Simulation summary

When trigonal K₃BrI₂ (P3̄m1) is calculated with BLYP, the volume is 46 Å³ per atom.